Task: estimate the GGA-PBEsol result for W2MgCaO8 in I-4 (remark: doubtful: the cell and its end members may not have kept one structure).
Answer: CaWO4–MgWO4 mixing energy (I41/a endmembers as reference) 17.77 meV per atom